DFT results

formula	symmetry	system	functional	theoretical largest energy gap near the Fermi level [eV]	theoretical HOMO-LUMO energy gap ΔE<sub>HL</sub> [eV]
rhombohedral UO<sub>2</sub>F<sub>2</sub>	R-3m	S on the O site, 1 in 14	rVV10	1.266	1.266